tetragonal LiMgPS4 (No. 82) by r2SCAN => size of the Mg NMR quadrupolar coupling C_Q 5.03 MHz, position of the highest-frequency peak in the magnesium NQR spectrum 1.51 MHz, electric field gradient V_zz at P 0.171 ×10²¹ V/m², asymmetry parameter η of the P EFG tensor 0.00, electric field gradient V_zz at S 19.4 ×10²¹ V/m², asymmetry parameter η of the S EFG tensor 0.18
trigonal CsPbScI6 (No. 149) by r2SCAN+rVV10 => size of the I NMR quadrupolar coupling C_Q 328 MHz, position of the highest-frequency peak in the iodine NQR spectrum 94.7 MHz
HfIrGe (P-62m) by r2SCAN => size of the Ge NMR quadrupolar coupling C_Q 13.0 MHz, position of the highest-frequency peak in the germanium NQR spectrum 2.17 MHz
tetragonal La4ZrSn3 (No. 140) by r2SCAN => size of the Zr NMR quadrupolar coupling C_Q 10.7 MHz, position of the highest-frequency peak in the zirconium NQR spectrum 3.20 MHz
tetragonal LiCoInF6 (No. 102) by r2SCAN+U => size of the Co NMR quadrupolar coupling C_Q 100 MHz, position of the highest-frequency peak in the cobalt NQR spectrum 21.5 MHz, electric field gradient V_zz at In 5.17 ×10²¹ V/m², asymmetry parameter η of the In EFG tensor 0.66, size of the In NMR quadrupolar coupling C_Q 96.6 MHz, position of the highest-frequency peak in the indium NQR spectrum 15.5 MHz
trigonal Ba3Sr2Ca2In4 (No. 164) by r2SCAN => size of the Ca NMR quadrupolar coupling C_Q 0.200 MHz, position of the highest-frequency peak in the calcium NQR spectrum 0.043 MHz
CsNa2SbBr6 (R3) by r2SCAN+rVV10 => size of the Sb NMR quadrupolar coupling C_Q 35.5 MHz, position of the highest-frequency peak in the antimony NQR spectrum 10.7 MHz
monoclinic C7H4CoO2S (No. 15) by r2SCAN+rVV10 => size of the S NMR quadrupolar coupling C_Q 29.4 MHz, position of the highest-frequency peak in the sulfur NQR spectrum 15.0 MHz
tetragonal SrCrIn5 (No. 123) by r2SCAN => size of the Cr NMR quadrupolar coupling C_Q 2.80 MHz, position of the highest-frequency peak in the chromium NQR spectrum 1.40 MHz
triclinic C16H10N2OS (No. 2) by r2SCAN+rVV10 => size of the S NMR quadrupolar coupling C_Q 32.7 MHz, position of the highest-frequency peak in the sulfur NQR spectrum 18.4 MHz
tetragonal Cs3TiOF5 (No. 107) by r2SCAN => size of the O NMR quadrupolar coupling C_Q 1.86 MHz, position of the highest-frequency peak in the oxygen NQR spectrum 0.559 MHz
NbRuAu (Cmcm) by r2SCAN => size of the Ru NMR quadrupolar coupling C_Q 51.4 MHz, position of the highest-frequency peak in the ruthenium NQR spectrum 14.7 MHz